ScVGeH (I4/mmm) was studied in DFT-r2SCAN, where its formation energy equals -0.64 eV atom⁻¹.

perovskite KMgH3 was studied in a thermal average over PBEsol's bands (fitted to HSE06's), where its conductivity effective mass of holes from the HSE06 band structure equals 0.698 m_0.

Within anisotropic Eliashberg theory in PBEsol, LaPtP (I41md) is found to have a T_c (aniso. Eliashberg) of 1.3 K.

PbMgSe2 (P3m1) was studied in rev-vdW-DF2, where its volume per atom equals 28.9 Å^3/atom.

BeBrCl (Pmm2) was studied in r2SCAN+rVV10, where its density equals 3.19 g/cm³, its E_compound − E_competing phases equals 40 meV per atom and its cohesive energy equals 3.61 eV atom⁻¹.

BaBC3N3(CN) (C2/m) was studied in DFT-HSE06, where its computed E_g^dir equals 4.79 eV.

Rb3UTaO7 (Cmcm) was studied in DFT-HSE06, where its computed E_g^dir equals 3.71 eV and its computed band gap including spin-orbit coupling equals 3.57 eV.

Within DFT-HSE06, LiLaO2 (P21/c) is found to have a computed band gap of 5.19 eV.